DFT results

(100) GaS2SeTi2 surface (#5), 10.6 Å thick
functional: GGA-PBE
density of states within about 0.2 eV of the Fermi level: 0.706 states/eV per atom

Mo2NbS8W (#6), freestanding sheet, 1 ML
functional: PBE+D3(BJ)
density of states within about 0.2 eV of the Fermi level: 0.322 states/eV per atom

NiZn, film, in (110) orientation,, thickness ≈ 8 Å, Fe substituted for the outermost Zn
functional: GGA-PBEsol
density of states within about 0.2 eV of the Fermi level: 0.712 states/eV per atom
spin polarisation near the Fermi level: -40.36 %
largest spin moment on one atom: 3.010 μB

hafnium, film, in (10-10) orientation,, thickness ≈ 11 Å, Zr substituted for the outermost Hf
functional: GGA-PBE
density of states within about 0.2 eV of the Fermi level: 1.349 states/eV per atom

(100) ordered W0.5Mo0.5Si2 surface (#65), 4.6 Å thick
functional: GGA-PBE
density of states within about 0.2 eV of the Fermi level: 0.728 states/eV per atom

zirconium nitride, film, in (10-10) orientation,, thickness ≈ 8 Å, C substituted for the outermost N
functional: GGA-PBEsol
density of states within about 0.2 eV of the Fermi level: 0.398 states/eV per atom

Cd3Sc, film, in (0001) orientation,, thickness ≈ 7 Å, Hg substituted for the outermost Cd
functional: GGA-PBE
remark: doubtful
density of states within about 0.2 eV of the Fermi level: 0.562 states/eV per atom

HfB2, (11-20) film, about 8 Å thick, with Mg for the outermost Hf
functional: rev-vdW-DF2
density of states within about 0.2 eV of the Fermi level: 0.238 states/eV per atom

MoCo2B4 (Immm), (001) surface, 12.4 Å film
functional: GGA-PBEsol
density of states within about 0.2 eV of the Fermi level: 0.399 states/eV per atom

Sn2SiGe3 (P3m1)
functional: DFT-LDA
density of states within about 0.2 eV of the Fermi level: 0.036 states/eV per atom

(11-20) CGe2Si surface (#156), 5.3 Å thick
functional: r²SCAN+rVV10
density of states within about 0.2 eV of the Fermi level: 0.555 states/eV per atom

(110) antifluorite diberyllium boride surface, 9.7 Å thick
functional: GGA-PBE
density of states within about 0.2 eV of the Fermi level: 0.258 states/eV per atom